{"formula": "Rh3CuAl2", "sg": "P4/mmm", "case": "Si substituting for Al, 1 in 8", "xc": "DFT-r2SCAN", "density of states N(E) averaged over approximately EF ± 0.4 eV [states/eV per atom]": 0.470}
{"formula": "CrTaF₆", "sg": "P4/mmm", "xc": "vdW-DF2", "density of states N(E) averaged over approximately EF ± 0.4 eV [states/eV per atom]": 0.482, "spin polarisation of the electronic states near the Fermi level [%]": -0.87, "largest local spin magnetic moment μ_spin [μ_B]": 3.197}